First-principles data

Si$_{2}$N$_{2}$O(110) on BeO(0001)A, lattice match 2 by r2SCAN+rVV10 with HSE06 band edges → valence band discontinuity ΔE$_{v}$ (positive if higher in Si$_{2}$N$_{2}$O) 3.01 eV, conduction band discontinuity ΔE$_{c}$ (positive if higher in Si$_{2}$N$_{2}$O) 0.0678 eV
Nb$_{5}$B$_{6}$(010) on BaPd(010) by r2SCAN+rVV10 → interfacial work of separation 2.05 J/m2, shortest film–substrate distance 2.51 Å, contact potential difference 2.00 eV
interface of Ba$_{0.5}$Sr$_{0.5}$Sn$_{0.25}$Ge$_{0.75}$O$_{3}$ with Ba$_{0.5}$Sr$_{0.5}$Sn$_{0.25}$Ti$_{0.75}$O$_{3}$, (001) orientation, at the in-plane lattice constant of Ba$_{0.5}$Sr$_{0.5}$Sn$_{0.25}$Ge$_{0.75}$O$_{3}$ by a dielectric-dependent hybrid + spin-orbit coupling → valence band discontinuity ΔE$_{v}$ (positive if higher in Ba$_{0.5}$Sr$_{0.5}$Sn$_{0.25}$Ge$_{0.75}$O$_{3}$) 0.0444 eV, theoretical E$_{g}$(Ba$_{0.5}$Sr$_{0.5}$Sn$_{0.25}$Ge$_{0.75}$O$_{3}$) 2.25 eV, theoretical E$_{g}$(Ba$_{0.5}$Sr$_{0.5}$Sn$_{0.25}$Ti$_{0.75}$O$_{3}$) 3.65 eV
AlB$_{2}$(10$\bar{1}$2) on ZnRh$_{2}$O$_{4}$(100), lattice match 2 by r2SCAN+rVV10 → shortest film–substrate distance 1.43 Å, interface dipole potential -1.10 eV
tetragonal MoO$_{2}$(100) on As$_{2}$Te$_{3}$(100) by r2SCAN+rVV10 (remark: this method failed a lab check: work of separation) → interfacial work of separation 0.331 J/m2
Pt(111) on Si(111) by r2SCAN+rVV10 → shortest film–substrate distance 2.30 Å, interface dipole potential 0.857 eV
ScSb(100)/Sr$_{3}$BiN(110) stack by r2SCAN+rVV10 with HSE06 band edges (remark: this method failed a lab check: a barrier's change between two metals on one substrate) → Schottky barrier height for electrons 0.929 eV
tetragonal HfO$_{2}$(101) on tetragonal ZrO$_{2}$(101) by r2SCAN+rVV10 with HSE06 band edges → valence band discontinuity ΔE$_{v}$ (positive if higher in HfO$_{2}$) 0.0764 eV, conduction band discontinuity ΔE$_{c}$ (positive if higher in HfO$_{2}$) 0.688 eV
ZnSnAs$_{2}$(110) on BaSnO$_{3}$(110) by r2SCAN+rVV10 with HSE06 band edges → valence band discontinuity ΔE$_{v}$ (positive if higher in ZnSnAs$_{2}$) 3.20 eV, conduction band discontinuity ΔE$_{c}$ (positive if higher in ZnSnAs$_{2}$) 1.25 eV
rhombohedral Al$_{2}$O$_{3}$(11$\bar{2}$3) on KF(100) by r2SCAN+rVV10 → interfacial work of separation 1.15 J/m2, shortest film–substrate distance 1.77 Å, interface dipole potential 3.21 eV
Ni(001)–YOF(0001) interface by r2SCAN+rVV10 with HSE06 band edges → Schottky barrier height for electrons 2.94 eV
Ruddlesden-Popper Ba2ZrO4 in I4/mmm by evGW0 from r2SCAN → lowest direct quasiparticle bandgap at the evGW₀ level 5.63 eV
HfGeO$_{4}$(112) on AlSb(110) by r2SCAN+rVV10 → interfacial work of separation 1.16 J/m2, shortest film–substrate distance 1.77 Å, interface dipole potential 0.0318 eV
YP(100) on Bi$_{2}$OS$_{2}$(001) by r2SCAN+rVV10 → shortest film–substrate distance 2.88 Å, interface dipole potential -0.462 eV
Al(110) on CdAs$_{2}$(100), lattice match 3 by r2SCAN+rVV10 (remark: this method failed a lab check: work of separation) → interfacial work of separation 1.02 J/m2
Te(10$\bar{1}$0) on BaSb$_{2}$O$_{6}$(11$\bar{2}$0) by r2SCAN+rVV10 → interfacial work of separation 0.411 J/m2, shortest film–substrate distance 3.13 Å, interface dipole potential -0.355 eV